PBE predicts that neutral interstitial Li in 2H-carborundum (C-rich chemical potentials, 36 atoms per supercell, biaxial ε_∥ = +1.5% in (0001)) has a formation enthalpy of 2.92 eV.

PBEsol gives a neutral missing O atom in calcite (calcium carbonate) (40-atom simulation cell, with respect to the elemental phases) a formation enthalpy of 4.99 eV.

PBE predicts that a neutral missing Zn atom in ZnMgF4 (Cmmm, #65) (-2% equibiaxial strain parallel to (001) ({001} of the underlying tetragonal lattice), 24-atom simulation cell, pure elements as reservoirs) has a formation enthalpy of 8.44 eV.

r2SCAN+D3(BJ)-ATM predicts that a neutral missing F atom in KRb3H2F2 (I4/mmm, #139) (32-atom simulation cell, with respect to the elemental phases) (remark: doubtful: it includes the strain energy of another functional's geometry) has a formation enthalpy of 6.37 eV.

PBE+D3 gives a neutral Zn-on-Se antisite in wurtzite ZnSe (P63mc) (36-atom cell, Zn-rich) (remark: doubtful: it includes the strain energy of another functional's geometry) a formation enthalpy of 3.85 eV.

PBEsol predicts that a neutral Ge antisite on the Si site (6-fold site) in GeSi5N8 (F-43m, #216) (28-atom simulation cell, with respect to the elemental phases) has a formation enthalpy of 2.91 eV.

PBEsol predicts that a neutral missing N atom (site 6 of 6) in Al5GaN6 (Cm, #8) (36-atom simulation cell, with respect to the elemental phases) (remark: doubtful: it includes the strain energy of another functional's geometry) has a formation enthalpy of 5.96 eV.

PBEsol gives a neutral missing Mo atom (site 1 of 2) in MoWN2 (P3m1, #156) (32-atom simulation cell, with respect to the elemental phases) (remark: doubtful: it includes the strain energy of another functional's geometry) a formation enthalpy of 0.86 eV.

PBEsol gives a neutral P antisite on the Al site (next to 4 As) in BAl3P2As2 (P3m1, #156) (32-atom simulation cell, with respect to the elemental phases) (remark: doubtful) a formation enthalpy of 2.09 eV.

SevenNet-0 (machine-learned potential) gives a neutral missing O atom (6-fold site) in SrTiO3 (strontium titanium trioxide) (P6_3/mmc, #194) (30-atom simulation cell, with respect to the elemental phases) a formation enthalpy of 4.59 eV.

optB88-vdW gives a neutral missing Se atom (site 2 of 8) in Nb3TaSe8 (P3m1, #156) (36-atom simulation cell, with respect to the elemental phases) (remark: doubtful: it includes the strain energy of another functional's geometry) a formation enthalpy of 2.71 eV.

WC predicts that a neutral missing Si atom (site 7 of 8) in GeSi4 (R3m, #160) (germanium-rich, 30 atoms/cell) (remark: doubtful: it includes the strain energy of another functional's geometry) has a formation enthalpy of 3.36 eV.

SevenNet-0 (machine-learned potential) predicts that a neutral Rh antisite on the Cu site in Rh2CuSe4 (I4_1/amd, #141) (28-atom simulation cell, with respect to the elemental phases) has a formation enthalpy of 0.19 eV.

PW91 gives a neutral O vacancy in rock-salt ZnO (Fm-3m) (32-atom cell, O-rich) (remark: doubtful: it includes the strain energy of another functional's geometry) a formation enthalpy of 4.38 eV.

PBE gives a neutral Ga vacancy in GaNbO4 (Pmc21) (24-atom cell, from the pure elements) (remark: doubtful: it includes the strain energy of another functional's geometry) a formation enthalpy of 5.43 eV.

LDA gives a neutral missing W atom (site 2 of 2) in MoW3Si8 (P2/m, #10) (24-atom simulation cell, with respect to the elemental phases) (remark: doubtful: it includes the strain energy of another functional's geometry) a formation enthalpy of 3.46 eV.

optB88-vdW gives a neutral missing Se atom in Cd3SeTe2 (I-4m2, #119) (30-atom simulation cell, with respect to the elemental phases) (remark: doubtful: it includes the strain energy of another functional's geometry) a formation enthalpy of 2.14 eV.

MACE-MPA-0 (machine-learned potential) predicts that a neutral missing Hf atom in SnHfZn2O6 (R3, #146) (40-atom simulation cell, with respect to the elemental phases) has a formation enthalpy of 15.32 eV.

PET-OMat-S+D3(BJ) (machine-learned potential) predicts that a neutral Ge antisite on the Si site in GeSiC2 (P-4m2, #115) (32-atom simulation cell, with respect to the elemental phases) has a formation enthalpy of 1.30 eV.

PBE gives a neutral missing Si atom in SnSiO4 (I4_1/amd, #141) (36-atom simulation cell, with respect to the elemental phases) a formation enthalpy of 14.02 eV.

SevenNet-l3i5 (machine-learned potential) gives a neutral missing N atom in In4NPAs2 (P1, #1) (32-atom simulation cell, with respect to the elemental phases) a formation enthalpy of 0.16 eV.

PET-OMat-S (machine-learned potential) gives a neutral missing H atom (1-fold site) in CuKH3 (I4/mcm, #140) (30-atom simulation cell, with respect to the elemental phases) a formation enthalpy of 0.20 eV.

r²SCAN gives a neutral S vacancy (site 4 of 6) in Cd5ZnS6 (P3m1) (48-atom cell, from the pure elements) a formation enthalpy of 3.44 eV.

PET-OMAD-S+D3(BJ) (machine-learned potential) predicts that a neutral missing S atom in Ga4Te3S (P3m1, #156) (32-atom simulation cell, with respect to the elemental phases) has a formation enthalpy of 3.22 eV.

PBEsol gives a neutral In interstitial in In3NAs2 (P3m1) (24-atom cell, from the pure elements) a formation enthalpy of 1.18 eV.

r2SCAN+D3(BJ) predicts that a neutral P antisite on the N site in AlIn2NP2 (P3m1, #156) (24-atom simulation cell, with respect to the elemental phases) (remark: doubtful: it includes the strain energy of another functional's geometry) has a formation enthalpy of -0.87 eV.

r2SCAN+D3(BJ) predicts that a neutral missing F atom in Be2RbBO3F2 (R32, #155) (36-atom simulation cell, with respect to the elemental phases) has a formation enthalpy of 7.09 eV.

r²SCAN predicts that a neutral Au antisite on the Ag site (next to 8 Ag, 2 Au and 2 Sn) in SnInAg9Au (P4mm, #99) (24-atom simulation cell, with respect to the elemental phases) has a formation enthalpy of -0.15 eV.

PBE+D3 predicts that a neutral missing Ge atom in Ge2SnSiO8 (Immm, #71) (36-atom simulation cell, with respect to the elemental phases) (remark: doubtful: it includes the strain energy of another functional's geometry) has a formation enthalpy of 10.21 eV.

MACE-MPA-0+D3(BJ) (machine-learned potential) gives a neutral Sc-on-Al antisite in ScAlO3 (R3c) (40-atom cell, from the pure elements) a formation enthalpy of -0.57 eV.

PBEsol gives a neutral S antisite on the W site (site 3 of 3) in W3TaS4Se4 (P3m1, #156) (36-atom simulation cell, with respect to the elemental phases) (remark: doubtful: it includes the strain energy of another functional's geometry) a formation enthalpy of 4.81 eV.

r2SCAN+rVV10 predicts that a neutral missing Fe atom in CdI2-type iron diiodide (iodine-rich, 24 atoms/cell) (remark: doubtful: it includes the strain energy of another functional's geometry) has a formation enthalpy of -1.36 eV.